Simulation summary

When yavapaiite-type BaZr(PO₄)₂ is calculated with r2SCAN, the magnetic moment is 0.00 Bohr magnetons per atom.

When Th₂Os₂In in No. 127 is calculated with r2SCAN, the magnetic moment is 0.00 Bohr magnetons per atom.